Calculated properties

cobalt iridium telluride (CoIrTe₄) in P2/m / r²SCAN+rVV10 / single-crystal elastic constant C44: 32.4 GPa / single-crystal elastic constant C55: 19.3 GPa / single-crystal elastic constant C66: 20.5 GPa / single-crystal elastic constant C15: -0.1 GPa / single-crystal elastic constant C25: 9.0 GPa / single-crystal elastic constant C35: -9.3 GPa
potassium lead manganese chloride (K₃PbMn₂Cl₉) in P3̄m1 / HSE06 / magnitude of the largest Mn magnetic moment within atomic spheres: 4.43 Bohr magnetons
Sc-Pt-Zn compound ScPtZn in Cmcm / r2SCAN / 3d orbital population per Sc atom (occupied states): 1.9 / occupied Sc 3d band center relative to the Fermi level: -2.36 eV / 5d orbital population per Pt atom (occupied states): 9.1 / occupied Pt 5d band center relative to the Fermi level: -3.70 eV / 3d orbital population per Zn atom (occupied states): 10 / occupied Zn 3d band center relative to the Fermi level: -7.53 eV
Pu₂Ru₂CP₂ in C2/m / r2SCAN / DOS at the Fermi level: 0.61 per eV per atom
Hf3CuC in Cmcm / r2SCAN / total DOS at the Fermi energy calculated with SOC: 0.39 per eV per atom / SOC-corrected cohesive energy: 6.47 eV per atom
BrF in P2₁2₁2₁ / HSE06 / theoretical smallest direct gap: 3.43 eV / theoretical fundamental gap including spin–orbit effects: 3.38 eV
Sr2VS4 in Pnma / HSE06 / theoretical bandgap energy: 1.26 eV
lanthanum yttrium tin carbide (La₂YSnC) in P4/mmm / r2SCAN / 5d orbital population per La atom (occupied states): 2.1 / 4f orbital population per La atom (occupied states): 0.2 / occupied La 4f band center relative to the Fermi level: -1.65 eV / 4d orbital population per Y atom (occupied states): 1.8 / 5s orbital population per Sn atom (occupied states): 1.4 / occupied Sn 5s band center relative to the Fermi level: -7.24 eV
C₆H₄Br₂ClN in P2₁/c / r²SCAN+rVV10 / 2p orbital population per C atom (occupied states): 2.6 / C 2p-band center vs. VBM (occupied states): -5.55 eV / 1s orbital population per H atom (occupied states): 0.6 / H 1s-band center vs. VBM (occupied states): -7.07 eV / 2p orbital population per N atom (occupied states): 4.1 / N 2p-band center vs. VBM (occupied states): -5.86 eV
K₃ClF₂ in Immm / r²SCAN+rVV10 / 3p orbital population per K atom (occupied states): 6.0 / K 3p-band center vs. VBM (occupied states): -10.42 eV / 3p orbital population per Cl atom (occupied states): 5.8 / Cl 3p-band center vs. VBM (occupied states): -0.49 eV / 2p orbital population per F atom (occupied states): 5.9 / F 2p-band center vs. VBM (occupied states): -0.80 eV
Mg-Au-In compound MgAu₂In₂ in Pmmn / r2SCAN / mean Mg Bader volume: 6.4 Å^3 / mean Au Bader volume: 28.2 Å^3 / mean In Bader volume: 21.6 Å^3
nickel iridium silicide (Ni₂IrSi) in Fmmm / r2SCAN / principal EFG component V_zz at the Si site: -1.88 ×10²¹ V/m² / asymmetry parameter η of the Si EFG tensor: 0.75
MgB₂O(OH)₆ in P4₂/n / r2SCAN / ΔH_f: -1.81 eV per atom
Sc-Os-Ga compound Sc₄OsGa₃ in P4/mmm / r2SCAN / average Sc Bader charge: 1.45 e / average Os Bader charge: -1.92 e / average Ga Bader charge: -1.29 e
potassium gold sulfide (K₄Au₆S₅) in P6̄2c / r²SCAN+rVV10 / valence-band separation E_v1 − E_v2: 0.00 eV
manganese chromium selenide (MnCr₂Se₄) in C2/m / HSE06 / theoretical smallest direct gap: 1.30 eV
Cs3Sm(PO4)2 in P-3m1 / r2SCAN / ΔH_f: -2.77 eV per atom
GdWO4Cl in C2/m / r2SCAN / ⟨μ_spin(Gd)⟩ including induced moments: 7 Bohr magnetons
Y12Ru6Bi in Im-3 / r2SCAN / principal EFG component V_zz at the Y site: -7.02 ×10²¹ V/m² / asymmetry parameter η of the Y EFG tensor: 0.24 / principal EFG component V_zz at the Ru site: 12.2 ×10²¹ V/m² / asymmetry parameter η of the Ru EFG tensor: 0.51 / Ru quadrupolar coupling constant C_Q (absolute value): 136 MHz / highest-frequency Ru NQR line: 39.0 MHz
francium sodium cerium bromide (Fr₂NaCeBr₆) in Fm3̄m / r²SCAN+U / 5d orbital population per Ce atom (occupied states): 1.7 / 4f orbital population per Ce atom (occupied states): 1.2 / Ce 4f-band center vs. VBM (occupied states): -0.17 eV / 4p orbital population per Br atom (occupied states): 5.6 / Br 4p-band center vs. VBM (occupied states): -2.34 eV
sodium plutonium fluoride (NaPuF₅) in P1̄ / r2SCAN / theoretical bandgap energy: 1.18 eV
C24H42As2Br2Pd in P-1 / r²SCAN+rVV10 / B/G: 2.49 / longitudinal acoustic velocity: 3.14 km/s / v_t: 1.61 km/s / mean acoustic wave velocity: 1.80 km/s / characteristic Debye temperature Θ: 254 K / minimum phonon thermal conductivity: 0.79 W/m·K
Eu-Ga compound Eu₃Ga₈ in Immm / r2SCAN / relative change in magnetic moment per unit volumetric strain, (dM/M)/(dV/V): 0.01 / bulk modulus B: 52.8 GPa
lead neptunium fluoride (PbNpF₆) in Fm3̄m / r²SCAN+U / 5f orbital population per Np atom (occupied states): 3.6 / Np 5f-band center vs. VBM (occupied states): -0.72 eV / 2p orbital population per F atom (occupied states): 5.5 / F 2p-band center vs. VBM (occupied states): -3.56 eV